DFT results

La2SiO5 in P21/c, B substituting for Si, 1 in 4; Hartree-Fock; total spin magnetic moment of the cell 1 μ_B; largest local magnetic moment (spin contribution) 0.728 μ_B
VTaHfC2 in #160, neutral vacancy on the hafnium sublattice, supercell of 35 atoms; hybrid DFT (HSE06); DOS within ~0.4 eV of E_F 0.361 states/eV per atom
Co8MoW2Nb in #115, neutral vacancy on the cobalt sublattice (site 1 of 2), supercell of 24 atoms; BEEF-vdW; DOS within ~0.4 eV of E_F 1.555 states/eV per atom; spin polarization around the Fermi energy -18.89 %; total spin magnetic moment of the cell 16.36 μ_B; largest local magnetic moment (spin contribution) 1.283 μ_B
CdPb2S2Se in #139; DFT (PBEsol); second-order elastic constant C33 130.6 GPa; second-order elastic constant C44 12.13 GPa; Hill-averaged Poisson ratio 0.314
Zn2AgCu3Si2Te8 in #5; DFT (PBEsol); E_f -0.12 eV per atom
Al3Cu2NiHfSc2 in #38, (010) surface plane, slab thickness = 12.0 Å; hybrid DFT (HSE06); DOS within ~0.2 eV of E_F 0.450 states/eV per atom
ScY2N3 in #71, (010) surface plane, slab thickness = 9.5 Å; DFT (LDA) (remark: doubtful: it includes the strain energy of another functional's geometry); surface energy per unit area 1.27 J m-2
W2Sc2C3 in #12, (001) surface plane, slab thickness = 10.3 Å; DFT (r2SCAN); DOS within ~0.2 eV of E_F 0.608 states/eV per atom
NiZnMg2O4 in #65; DFT (LDA) (remark: not the ground state; doubtful: it includes the strain energy of another functional's geometry); E_f -2.00 eV per atom
Ti3WO8 in #10; DFT (r2SCAN); a 4.673 Å; unit-cell parameter b 2.923 Å; cell parameter along the c axis 9.342 Å
Zn3LaGe in #42; DFT (r2SCAN); K_0 81 GPa
Lu3Li3SeS5 in #8; hybrid DFT (HSE06); volume per atom 19.9 Å³/atom
GaAg2Ca4 in #166; MACE-MPA-0 (machine-learned potential); volume per atom 28.8 Å³/atom
RuSc6Te2 in #157, substitutional iodine on the tellurium site, 1/6 substitution; PET-OMat-S (machine-learned potential); energy of substitution 1.35 eV
IrFe7 in #139, (100) surface plane, slab thickness = 6.0 Å; r2SCAN+rVV10 (remark: doubtful: it includes the strain energy of another functional's geometry); surface energy per unit area 2.86 J m-2
Al, (10-11)-oriented slab, t ≈ 11 Å, outermost Al atoms replaced with In; DFT (r2SCAN); work function φ 4.02 eV